Simulation summary

ferrous chloride [#12]; r2SCAN+U+rVV10; effective mass of electrons in the layer plane 1.5 m_0; DOS effective mass md* of the conduction band 3.8 m_0; conduction-band effective DOS at 300 K 1.9e+20 cm^-3; energy of the next same-spin conduction band above the lowest conduction band 0.93 eV; hole eff. mass 7.5 m_0; hole effective mass parallel to the layers 5.0 m_0
Tb6Cs2N2Te7 [#12]; r2SCAN+rVV10; magnitude of the N quadrupole coupling constant 0.823 MHz; highest pure quadrupole resonance frequency of nitrogen 0.795 MHz
Nb4RhIr3 [Pmmm]; DFT (r2SCAN); stiffness matrix element C11 449 GPa; stiffness matrix element C12 193 GPa; stiffness matrix element C13 194 GPa; stiffness matrix element C22 333 GPa; stiffness matrix element C23 248 GPa; stiffness matrix element C33 333 GPa
CaLa2Ni2 [P4/mbm]; DFT (r2SCAN); plasma energy ħω_p 3.08 eV; root mean square (RMS) electron velocity on the Fermi surface 3.24 ×10⁵ m/s; ρλ 17.8 ×10⁻¹⁶ Ω m²; minimum unscreened plasma frequency 3.00 eV; largest principal value of ωp 3.23 eV; best-axis ρλ 16.4 ×10⁻¹⁶ Ω m²
IrRhV [#63]; DFT (r2SCAN); plasma energy ħω_p 4.78 eV; root mean square (RMS) electron velocity on the Fermi surface 3.51 ×10⁵ m/s; ρλ 8.24 ×10⁻¹⁶ Ω m²; minimum unscreened plasma frequency 3.69 eV; largest principal value of ωp 6.35 eV; best-axis ρλ 4.84 ×10⁻¹⁶ Ω m²
VWB2 [Pmc21]; DFT (r2SCAN); unscreened Drude ħω_p 5.44 eV; lowest bare plasma energy over all polarisations 4.93 eV; localised surface plasmon Q factor (−ε1/ε2) for 633 nm light 0.04; percentage of solar radiation absorbed by an opaque slab 39 %; visible light transmittance of a 10 nm film 24 %; hyperbolic spectral bandwidth Δ(ħω) 0.00 eV
ZrTi4N6 [Cmcm]; DFT (r2SCAN); stiffness matrix element C44 140 GPa; stiffness matrix element C55 157 GPa; stiffness matrix element C66 203 GPa
C2H3K2O5P [#14]; r2SCAN+rVV10; mean net atomic charge of K from Bader analysis 0.88 e; mean net atomic charge of H from Bader analysis 0.26 e; mean net atomic charge of C from Bader analysis 0.52 e; mean net atomic charge of P from Bader analysis 3.65 e; mean net atomic charge of O from Bader analysis -1.45 e
BiZr3Te [#11]; r2SCAN+rVV10; D(EF) 0.57 per eV per atom
Pd4LaBa [#216]; DFT (r2SCAN); reflectivity at 450 nm 47 %; reflectivity at 550 nm 54 %; reflectivity at 633 nm 48 %; reflectivity at 650 nm 49 %
Cs2AgRuCl6 [Fm-3m]; hybrid DFT (HSE06); computed band gap 2.10 eV
Zn11ZrMg [#12]; DFT (r2SCAN); stiffness matrix element C44 80.1 GPa; stiffness matrix element C55 71.7 GPa; stiffness matrix element C66 69.6 GPa; stiffness matrix element C15 -0.1 GPa; stiffness matrix element C25 -3.8 GPa; stiffness matrix element C35 1.2 GPa
C19H14O4 [#2]; r2SCAN+rVV10; DOS effective mass md* of the conduction band 11 m_0; conduction-band effective DOS at 300 K 8.7e+20 cm^-3; energy separation to the next conduction band 0.00 eV; hole eff. mass 7.0 m_0; DOS effective mass m*_DOS (holes) 7.9 m_0; 300 K effective density of valence-band states NV 5.5e+20 cm^-3
Zn4Au3Pt2 [#12]; DFT (r2SCAN); imaginary dielectric function ε2 (interband only) at 3 eV 8.9; imaginary dielectric function ε2 (interband only) at 5 eV 6.2
C9H15N9OZn [#9]; r2SCAN+rVV10; band gap pressure coefficient -32.2 meV/GPa; computed volumetric deformation potential of the energy gap 0.65 eV; computed logarithmic volume derivative of the minimum direct bandgap 0.68 eV; bulk modulus (K) 20.3 GPa
Ca3Tl2Br8 [#12]; r2SCAN+rVV10; zz component of the Tl electric-field-gradient tensor in its principal axis system -5.40 ×10²¹ V/m²; (Vxx − Vyy)/Vzz at the Tl site 0.04
MgFeRhPt [F-43m]; r2SCAN + SOC; orbital moment μL of Fe for spins parallel to the a axis 0.040 μ_B; orbital moment μL of Rh for spins parallel to the a axis 0.025 μ_B; orbital moment μL of Pt for spins parallel to the a axis 0.080 μ_B
AgIn2GaSn [P4/nmm]; DFT (r2SCAN); imaginary dielectric function ε2 (interband only) at 3 eV 6.6; imaginary dielectric function ε2 (interband only) at 5 eV 1.9
SnCu3Se3S [#8]; DFT (r2SCAN); stiffness matrix element C11 108 GPa; stiffness matrix element C12 41.5 GPa; stiffness matrix element C13 61.4 GPa; stiffness matrix element C22 112 GPa; stiffness matrix element C23 60.1 GPa; stiffness matrix element C33 92.5 GPa
NaSrIrCl6 [P-31c]; r2SCAN+rVV10; 5d orbital population per Ir atom (occupied states) 7.4; Ir 5d-band center vs. VBM (occupied states) -2.14 eV; 3p orbital population per Cl atom (occupied states) 5.5; Cl 3p-band center vs. VBM (occupied states) -3.01 eV
MnLi2GeO4 [#31]; r2SCAN+U; mh* along a 13 m_0; mh* along c 23 m_0; hole effective mass along the b axis 27 m_0
AlCo3Hf2 [#194]; DFT (r2SCAN) (remark: metallic, and in good metals electrons carry most of the heat); bulk modulus divided by modulus of rigidity 2.12; P-wave velocity VP 4.77 km/s; transverse acoustic velocity 2.57 km/s; average sound velocity 2.87 km/s; θD 356 K; lower limit of lattice thermal conductivity 0.96 W/(m·K)
CuPt2YSi2 [#164]; DFT (r2SCAN); bulk modulus B0 149 GPa
Sn2Ag2Sr [#129]; DFT (r2SCAN); average Bader volume per Sr atom 21.0 Å³; average Bader volume per Ag atom 24.7 Å³; average Bader volume per Sn atom 28.6 Å³